Calculated properties

formula & space group & case & functional & remark & result \\
\hline
the gas-phase reaction NbCl5 + NH3 → NbCl4(NH2) + HCl & - & - & r2SCAN-D4//PBE0-D3(BJ) & not checked against measurements; the barrier from the reactants' complex may be much higher & single-step enthalpy barrier at 298 K from separated reactants 25.3 kJ/mol \\
zinc blende Al0.67Sc0.33N with La on 8.33% of the cation sites & - & stress-free, one quasi-random Al28Sc16La4N48 cell & r2SCAN+rVV10 & - & V per cation 24.71 Å3 \\
P-doped Σ3 (112)[1$\bar{1}$0] symmetric tilt grain boundary of fcc Rh & - & solute concentration at the boundary of 1 atom/0.71 nm² & GGA-PBEsol & only its sign in r2SCAN was checked against measurements & Rice-Wang ΔW$_{sep}$ per solute, most favorable free-surface site on either side of the fracture (< 0 embrittling) -1.14 eV \\
Ru adatom on freestanding 1H-MoS$_{2}$ (monolayer, ε = 4% biaxial tension) with one S vacancy on each side, nearest to each other & - & landing site, 79 atoms in the sheet supercell & HSE06+rVV10 on r2SCAN+rVV10 geometries & - & highest occupied molecular orbital (HOMO) energy with respect to the vacuum on the atom's side of the sheet -6.08 eV; absolute LUMO level on the vacuum scale, atom side -5.13 eV \\
an O vacancy near the interface of Al2O3 on Al0.25Ga0.75N(0001) & - & 1.1 Å into the amorphous Al2O3 from interface 2, the N face, (000-1), of Al0.25Ga0.75N against Al2O3, at a site bonded to 3 Al & HSE06 hybrid DFT & one site in one model; the defect moves or rebonds away from this site; this method missed its lab check & effective correlation energy U_eff at charge state 0 2.47 eV \\
molybdenum (Mo) & Im$\bar{3}$m, No. 229 & - & RPBE & not checked against measurements & Mo Frenkel pair formation energy for well-separated defects 10.02 eV \\
amorphous HfO2 with 6.7 OH per nm² & - & reaction C6H5S* + H2O → PhSH + OH* at a full inhibitor layer of benzenethiol (bound by PhSH + OH* → C6H5S* + H2O; 4.2 per nm²), 1.19 nm² cell & optB88-vdW//r2SCAN+rVV10 & r2SCAN+rVV10 missed its lab check on layers' densities and losses; a higher saddle may lie on the way; an unconfirmed saddle; one patch of a glass that a learned potential made; the top comes before the co-reactant splits & reaction barrier from the adsorbed state 1.28 eV; apparent activation energy relative to the separated reactants 0.24 eV \\
adsorbed nickel cluster of 5 atoms on the clean Ti-terminated TiN(111) surface & - & before reaction with the surface & r2SCAN+rVV10 & this method missed its lab check; the slab's magnetism may be an artefact & energy of the heaped or upright form less the flat-lying form 1.86 eV \\
Al(CH$_{3}$CH(CH$_{2}$)CH$_{3}$)2(acetylacetonate) adsorbed on IrAl(110) with mixed Al–Ir termination & - & acac: acetylacetonate & rev-vdW-DF2 & this method missed its lab check & ΔE$_{ads}$ (negative for stable adsorption) -1.95 eV; energy of formation from Al(s), CH$_{4}$(g), H$_{2}$O(g) and H$_{2}$(g) 6.60 eV \\
α-cristobalite SiO2(101) with 4.9 single silanols per nm² & - & reaction O-H* + HfCp2Me2 → O-Hf(C5H5)2Me* + CH4 (first ligand exchange), 1.63 nm² cell & HSE06-D3(BJ)//r2SCAN+rVV10 & not checked against measurements & reactant adsorption energy (negative if bound) -0.81 eV; reaction energy ΔE, separated reactants → separated products -2.61 eV; E$_{rxn}$ with the gaseous product still adsorbed, relative to the separated reactants -2.81 eV; desorption energy of the gaseous product 0.20 eV \\
gaseous MoH(O)(BH2O)Br2 & - & - & ωB97X-D3(BJ) & - & permanent dipole moment 1.43 D \\
AsOF$_{2}$ + F⁺ + 2e⁻ channel in the electron ionization of gas-phase AsOF$_{3}$ & - & - & B2GP-PLYP-D3(BJ)//ωB97X-D3(BJ) & not checked against measurements & E$_{th}$ (thermochemical, 0 K) 21.86 eV \\